{"formula": "gaseous LiC11H26N3, the monomer of Li2(C11H26N3)2 (C11H26N3 has SMILES CN(C)CCN(C)CC[N-]C(C)(C)C)", "case": "from the crystalline phase in P21/c with Z_prim = 4, one ordered configuration of the disordered structure", "xc": "rev-vdW-DF2", "dipole moment [D]": 6.10}
{"formula": "gaseous Ru(CH2CHCH2)(SiH3)(cod)", "case": "cod: 1,5-cyclooctadiene", "xc": "ωB97X-D3(BJ)", "dipole moment [D]": 3.06}
{"formula": "gaseous Hf(NMe2)3(NSi2H6)", "case": "name: tris(dimethylamido)(disilylamido)hafnium", "xc": "ωB97M-V without VV10//ωB97X-D3(BJ)", "dipole moment [D]": 2.29}
{"formula": "gaseous Al(NH2)2F", "xc": "ωB97X-D3(BJ)", "dipole moment [D]": 2.38}
{"formula": "gaseous Nb(SiCl2CH3)(CH3)2Cl2", "xc": "ωB97X-D3(BJ)", "dipole moment [D]": 2.75}
{"formula": "gaseous Os(C5Me5)(C6H9O) (C6H9O has SMILES C=C(C)C=C(C)[O-])", "case": "from the crystal with space group P212121, 4 formula units per primitive cell, hypothetical packing copied from the Ru analogue", "xc": "rev-vdW-DF2", "dipole moment [D]": 3.18, "mean Os–O bond distance [Å]": 2.174, "mean Os–C bond distance [Å]": 2.197}
{"formula": "gaseous Pt(C8H8NO)2 (C8H8NO has SMILES CC([O-])=Cc1ccccn1)", "case": "corresponding to a hypothetical crystal of space group P21/c with a primitive cell of 2 formula units, packed as in the Pd analogue", "xc": "rev-vdW-DF2", "dipole moment [D]": 0.11, "harmonic wavenumber of the lowest-frequency vibrational mode [cm⁻¹]": 29, "mean Pt–O bond distance [Å]": 2.002, "mean Pt–N bond distance [Å]": 2.041}
{"formula": "gaseous Zn3(C5H12N3)3(Et)3 (C5H12N3 has SMILES CN(C)C(=[N-])N(C)C)", "case": "from the P-1 polymorph, 2 formula units per primitive cell", "xc": "rev-vdW-DF2", "dipole moment [D]": 3.47, "mean Zn–N bond distance [Å]": 1.996, "mean Zn–C bond distance [Å]": 1.978}
{"formula": "gaseous RhH(C2H4)CpBr", "xc": "ωB97X-D3(BJ)", "dipole moment [D]": 5.63}
{"formula": "gaseous Ti(C13H21)(C7H7) (C13H21 has SMILES CC(C)(C)c1cc[c-](C(C)(C)C)c1, C7H7 has SMILES C1=CC=C[CH-]C=C1)", "case": "corresponding to a hypothetical crystal of space group P21/c with a primitive cell of 4 formula units, packed as in the Zr analogue", "xc": "rev-vdW-DF2", "dipole moment [D]": 2.15, "mean Ti–C bond distance [Å]": 2.267}
{"formula": "gaseous Sc(Me-amd)CpI", "case": "Me-amd: N,N'-dimethylacetamidinate", "xc": "ωB97X-D3(BJ)", "dipole moment [D]": 4.91}
{"formula": "gaseous GaCl2(iPr-amd)", "case": "name: dichloro(N,N'-diisopropylacetamidinato)gallium", "xc": "ωB97M-V without VV10//ωB97X-D3(BJ)", "dipole moment [D]": 6.37}
{"formula": "gaseous Lu(C14H26NO2)3 (C14H26NO2 has SMILES COCCN=C(C=C([O-])C(C)(C)C)C(C)(C)C)", "case": "corresponding to a hypothetical crystal of space group P21/c with a primitive cell of 4 formula units, packed as in the Er analogue", "xc": "rev-vdW-DF2", "dipole moment [D]": 3.06, "mean Lu–O bond distance [Å]": 2.261, "mean Lu–N bond distance [Å]": 2.392}
{"formula": "gaseous Zn(tmeda)(C4H9)2 (C4H9 has SMILES C[CH-]CC)", "case": "from the C2/c polymorph, 2 formula units per primitive cell", "xc": "rev-vdW-DF2", "dipole moment [D]": 5.22, "mean Zn–C bond distance [Å]": 2.015, "mean Zn–N bond distance [Å]": 2.476}
{"formula": "gaseous Ru(C17H29)(CO)2H (C17H29 has SMILES CC(C)c1c[c-](C(C)C)c(C(C)C)c1C(C)C)", "case": "from the crystalline phase in C2/c with Z_prim = 4, one ordered configuration of the disordered structure", "xc": "rev-vdW-DF2", "dipole moment [D]": 5.07, "harmonic wavenumber of the lowest-frequency vibrational mode [cm⁻¹]": 30, "mean Ru–C bond distance [Å]": 2.162}
{"formula": "gaseous RhF4I2", "xc": "ωB97X-D3(BJ)", "remark": "a species has a lower, rearranged form", "dipole moment [D]": 0.02}
{"formula": "gaseous Pt(CH3O)F5", "xc": "ωB97X-D3(BJ)", "remark": "a species has a lower, rearranged form", "dipole moment [D]": 7.03}
{"formula": "gaseous RhHCpBr(CO)", "xc": "ωB97X-D3(BJ)", "dipole moment [D]": 5.66}
{"formula": "gaseous GeH3OH", "xc": "ωB97X-D3(BJ)", "dipole moment [D]": 1.53}
{"formula": "Lu–Re pair (neutral atoms, isolated)", "case": "μ < 0 if Re is δ−, lowest-energy electronic solution found", "xc": "scalar-relativistic r²SCAN", "dipole moment function μ(R) at R = 0.9 Å [D]": 0.43, "dipole moment function μ(R) at R = 1 Å [D]": 0.52, "dipole moment function μ(R) at R = 1.1 Å [D]": 0.40, "dipole moment function μ(R) at R = 1.2 Å [D]": 0.08, "dipole moment function μ(R) at R = 1.3 Å [D]": -0.37, "dipole moment function μ(R) at R = 1.4 Å [D]": -0.90}
{"formula": "gaseous RuCl3F", "xc": "ωB97X-D3(BJ)", "remark": "a ground state's spin is unsure", "dipole moment [D]": 0.13}
{"formula": "gaseous LaCp2(SH)", "case": "name: bis(cyclopentadienyl)(sulfanyl)lanthanum", "xc": "ωB97M-V without VV10//ωB97X-D3(BJ)", "dipole moment [D]": 3.81}
{"formula": "gaseous Ta(CH3S)I4", "xc": "ωB97X-D3(BJ)", "dipole moment [D]": 1.86}
{"formula": "gaseous MoH(NH2)2Cp(CO)2", "xc": "ωB97X-D3(BJ)", "dipole moment [D]": 1.64}